MgNaAgSnS4 (I-4, no. 82) (uniaxial strain ∥ [001]: +2.4%, transverse dimensions constant) was studied in DD-RSH-CAM, where its computed band gap equals 3.3 eV.
TiSeHI (Cm, no. 8) was studied in HSE06+D3, where its computed band gap equals 1.5 eV.